[r2SCAN] TiNbFe₄ intermetallic (F-43m, No. 216), (110) surface plane, top layer a half-occupied layer of Fe, then TiNbFe₂: moment within spheres of topmost atoms (Fe) = 2.92 μB, moment within spheres of topmost atoms (Ti) = 1.20 μB, moment within spheres of topmost atoms (Nb) = 0.88 μB
[r²SCAN with HSE06 band edges] C (Fd-3m), Pd on C's site, in the growth that favours it most: formation energy with Fermi level in mid gap = 12.25 eV
[r2SCAN] chalcopyrite zinc silicon diphosphide(110), top layer ZnSiP₂, then ZnSiP₂: empty surface states below conduction bottom = 0.56 eV, tensile surface stress averaged over directions = 0.8 N/m
[r2SCAN] SrCuSbOSe2 (P21/m), (100) surface, ending in Se over Sb, from the bulk band edges: electron affinity = 3.95 eV